Calculated properties

[rev-vdW-DF2] CH3N(CH2)CCH2 adsorbed on Si-terminated NiSi2(111) (remark: this method missed its lab check): formation energy taking CH4(g), NH3(g) and H2(g) as reference states = 3.99 eV
[r²SCAN+rVV10] Al-substituted polar orthorhombic ZrO2 with Al on 6.25% of cation sites and 1.56% of the O sites vacant to compensate it, (111)-oriented film, ε = +2% (biaxial), one Zr30Al2O63 special quasirandom structure, monodomain, x1 along the long cell axis, x3 along P referenced to fluorite (remark: the polar phase is strongly distorted; functionals disagree widely): electronic (clamped-ion) part of the piezoelectric coefficient e33 = 0.51 C m⁻², e33 (internal-strain contribution) = -1.91 C m⁻²